At the r2SCAN+rVV10 level, the ligand transfer O* + SF4 → O-SF3* + F*, which hands F to a top Ga atom (originally bonded to 3 O) on bare β-Ga2O3(010) (1.37 nm² cell) (remark: not checked against measurements; a lower path may exist; no saddle was found; the surface is metastable, as it has a lower form) shows a forward activation energy, relative to the initial state (IS) of 0.00 eV.
At the r2SCAN on r2SCAN+rVV10 geometries level, a Xe atom (no bond to the surface) of reacted XeF2 (split into Xe (with no bond to the surface) and 2 × F (on Al)) on amorphous Al2O3 bearing 7.2 OH groups per square nanometer (surface coverage 0.90 nm⁻²) (remark: one small patch, and a learned potential made the glass; the surface is metastable, as it has a lower form; other products may be lower) shows a Bader atomic charge q(Xe) in the electronic ground state of 0.02 e, a final-state Bader charge of Xe, including the core-hole charge of 0.97 e and a Bader electrons gained by the adsorbate upon core-hole creation (overestimates the charge transfer) of 0.06.
According to r2SCAN + a Boltzmann size-effect model, half-Heusler MgNiSb in F-43m ((111) top surface, current in that plane and perpendicular to [10-1], single crystal with fully diffuse surfaces) (remark: not checked against measurements; its bulk resistivity comes from a calculation that missed its lab check) has an electrical resistivity as a 5 nm thin film at 295 K of 20.9 uOhm cm, an electrical resistivity as a 10 nm thin film at 295 K of 14.6 uOhm cm and an electrical resistivity as a 20 nm thin film at 295 K of 11.3 uOhm cm.
At the rev-vdW-DF2 level, the reaction Mo(NH3)(Cp)* → Mo(Cp)* + NH3* on Mo/N-terminated β-Mo2N(001) (remark: this method puts whole depositions too far uphill; the program warned about an electronic state) shows a reaction energy with each species adsorbed separately of -0.63 eV.
According to rev-vdW-DF2 on r2SCAN+rVV10 geometries, one Pb atom on free-standing graphene with a Stone-Wales defect (remark: the same calculation in r2SCAN+rVV10 missed its lab check) has a binding energy at the most stable site, relative to the free atom (positive = bound) of 1.22 eV, a transition-state energy relative to the isolated atom, for passage through the sheet of 7.16 eV, an energy of the lowest-energy site referenced to the adatom on the pristine sheet of -0.75 eV and a ΔE_TS for passing through the sheet (ref. adatom on pristine sheet) of 7.63 eV.
According to DD-PBE0, N_O in a-InGaZnO4 (at an O site originally bonded to Ga at 1.92 Å, Zn at 2.00 Å, Ga at 2.11 Å, In at 2.25 Å) (remark: a learned potential made the glass; not checked against measurements, and a related check on crystals missed; a single hole may be bound too weakly; one site in one model) has an effective U of the defect of -0.26 eV.
At the PBE0-D3(BJ)//ωB97X-D3(BJ) level, the dissociative (e,2e) ionization of gas-phase Mo(CO)4(N2) to CO⁺ and neutral Mo(CO)3(N2) (remark: not checked against measurements) shows a thermochemical onset at 0 K of 15.64 eV.
At the r2SCAN on r2SCAN+rVV10 geometries level, the reaction Si-O + NH3 → Si-NH2 + H-O of one molecule with one Si-O bond in organosilicate glass (SiCOH) with two methyl groups to three Si (modelled as Si27C18O45H54) (at one 1.63 Å bond picked for a low transition state, with the attacked Si bonded to 4 O, and the leaving O to 2 Si at an angle of 126° to the bond) (remark: barely checked against measurements; the glass is a bond-switching model; probably about 0.2 eV too low, to judge by coupled cluster on molecules) shows a saddle-point energy (isolated molecule + pristine glass taken as zero) of 1.13 eV and an E_a (from the molecule's lowest state next to the bond) of 1.34 eV.